Q: What does hybrid DFT (HSE06) give for a (010) film of NiIrO₄ (~12 Å thick ({110} of the parent tetragonal lattice))?
A: The net magnetic moment μ is 0.23 μB per atom.

Task: estimate the DFT (r2SCAN) result for NiCdRbCsF₆ in No. 216 (remark: not the ground state).
Answer: net magnetic moment μ 0.20 μB per atom

Task: estimate the hybrid DFT (HSE06) result for the (100) face of NiPt₃ in No. 139 (film 3.8 angstroms in thickness) (remark: doubtful: the cells may be in different spin or electronic states, so their differences needn't come from the stated change).
Answer: net magnetic moment μ 0.54 μB per atom

Q: What does mBEEF give for TiInAl2N4 in Pm?
A: The net magnetic moment μ is 0.11 μB per atom.

Task: estimate the HISS result for CrLaS₃ in No. 62.
Answer: net magnetic moment μ 0.60 μB per atom

Q: What does r2SCAN+rVV10 give for the (101) face of Co₈Ta in No. 139 (film 9.6 angstroms in thickness)?
A: The net magnetic moment μ is 1.40 μB per atom.

Task: estimate the DFT (r2SCAN) result for the (110) face of GaCu₂Mn in No. 225 (film 6.2 angstroms in thickness).
Answer: net magnetic moment μ 1.01 μB per atom

Task: estimate the r2SCAN+SOC result for Co₃Si in No. 63.
Answer: net magnetic moment μ 0.82 μB per atom

Task: estimate the PBEsol+SOC result for PtFe₂Mn in No. 139 (remark: not the ground state).
Answer: net magnetic moment μ 2.15 μB per atom

Task: estimate the hybrid DFT (HSE06) result for PtPdCo₆Ti₈ in No. 10.
Answer: net magnetic moment μ 0.39 μB per atom

Task: estimate the DFT (r2SCAN) result for the (010) face of Al₂Co₃Ti in No. 65 (film 18.3 angstroms in thickness).
Answer: net magnetic moment μ 0.21 μB per atom

Task: estimate the DFT (LDA) result for OsFeSrO₆ in No. 149 (remark: doubtful).
Answer: net magnetic moment μ 0.01 μB per atom